LaNiSi (I4_1md) | DFT-r2SCAN | B0 97 GPa